Q: What does r2SCAN+rVV10 give for a scheelite-type CaZnF4 (001)/orthorhombic GeSe (001) junction?
A: The interfacial work of separation is 0.275 J/m2, the shortest distance across the interface is 2.76 Å and the interfacial dipole is 0.117 eV.

Task: estimate the r2SCAN with hybrid band edges result for amorphous Zr0.8La0.2O1.9 on 4H-SiC (remark: a learned potential made the glass; this method failed a lab check: barrier for electrons).
Answer: electron injection barrier 0.400 eV

Q: What does r2SCAN+rVV10 with HSE06 band edges give for Fm-3m NaF(100) on F-43m CdSe(110), fit 3?
A: The valence band offset ΔEv (positive if lower in CdSe) is -3.78 eV and the conduction band offset ΔEc (positive if lower in CdSe) is 3.67 eV.

Q: What does r2SCAN+rVV10 give for Al3Sc (111) deposited on Al-terminated Ti2AlC (0001)?
A: The interfacial work of separation is 2.30 J/m2, the work of adhesion Wad (at most 2γ_metal) is 2.30 J/m2, the equilibrium contact angle is 57.8 ° and the separation between the metal and substrate slabs is 2.39 Å.

Q: What does r2SCAN+rVV10 give for an orthorhombic Ca2SnO4 (111)/tetragonal AgGaS2 (101) junction?
A: The interfacial work of separation is 1.22 J/m2, the shortest distance across the interface is 1.86 Å and the interfacial dipole is -1.91 eV.

Task: estimate the r2SCAN+rVV10 result for a rhombohedral CuAlO2 (01-12)/tetragonal ZnCN2 (110) junction.
Answer: interfacial work of separation 1.02 J/m2, shortest distance across the interface 2.08 Å and interfacial dipole -0.438 eV

Task: estimate the DFT (r2SCAN) result for cubic TaSn in #198.
Answer: net magnetization 0.0 μB/atom

Task: estimate the r2SCAN+rVV10 with HSE06 band edges result for ε-GaSe (0001) with a t-ZrO2 (101) overlayer.
Answer: valence band offset ΔEv (positive if lower in GaSe) -1.92 eV and conduction band offset ΔEc (positive if lower in GaSe) 1.99 eV